Formula & Symmetry & Method & Bulk modulus [GPa] \\
\hline
CrSeBr & Pmmn & r2SCAN+rVV10 & 31 \\
LiSiB & F-43m & r2SCAN meta-GGA & 121 \\
La2ZnTiO6 & P21/c & DFT (PBEsol) & 164 \\
LaNb7O12 & P2_1/c & r2SCAN meta-GGA & 181 \\